crystal  case  functional  remark  O 1s binding energy shift in the initial-state approximation, relative to the O mean in the pristine film [eV]  initial-state ΔBE(O 1s) vs. the same atom without the defect [eV]
low-density non-crystalline InGaZnO4 (mass density 5.53 g/cm³)  O atom (bonded to 1 In, 1 Ga and 1 Zn; 2.88 Å from the defect) at an O vacancy holding two H (charge +2; as one H on metal and a hydroxyl; the missing O was bonded to 1 In and 2 Ga; nearest metals Ga at 1.7 Å, In at 2.2 Å, Ga at 2.5 Å, Zn at 3.0 Å and Ga at 3.5 Å)  r2SCAN  not checked against measurements; a learned potential made the glass; without the cell's charged background, about 0.2 eV higher per unit of positive charge; with the core hole its sign may differ  -0.25  0.05